formula & space group & case & functional & remark & result \\
\hline
Ti3Te & Cmcm & - & r2SCAN meta-GGA & - & ρ 6.089 g/cm^3; mean nearest-neighbour (NN) spacing 2.687 Å; a 3.525 Å; b 9.951 Å; unit cell dimension c 8.433 Å; Te–neighbour distance averaged over the 9 closest atoms 2.763 Å \\
PdPtTe2 & No. 164 & 3 + 3 superlattice & rev-vdW-DF2 & doubtful: the k-mesh, or the interpolation on it, may be too coarse & average DOS within approximately ±0.4 eV of the Fermi level 0.552 states/eV per atom \\
Mg2Ag2AsP & No. 129 & 2 + 2 superlattice & PET-OMAD-S (machine-learned potential) & - & formation enthalpy -0.31 eV per atom \\
Ba4Sb2Sn2AsP & No. 6 & 1 + 1 superlattice & r2SCAN meta-GGA & doubtful & a 7.685 Å; unit cell dimension c 11.49 Å \\
ordered Rb0.5K0.5O & No. 12 & 2 + 2 superlattice & PBE0 & - & calculated band gap Eg 4.62 eV \\
Ge2HfZrO6 & Pm & 1 + 1 superlattice & HSE06 hybrid DFT & - & ρ 6.012 g/cm^3; mean nearest-neighbour (NN) spacing 1.975 Å; a 4.133 Å; b 5.780 Å; unit cell dimension c 5.911 Å; angle between the a and c axes of the conventional cell 91.77 deg \\
ordered PdAl0.5Ga0.5 & No. 123 & 3 + 3 superlattice & PET-OMat-S (machine-learned potential) & - & formation enthalpy -0.71 eV per atom \\
Ir2Ni4Al2C & No. 123 & - & PET-OMat-S (machine-learned potential) & - & atomic volume 11.9 A^3/atom \\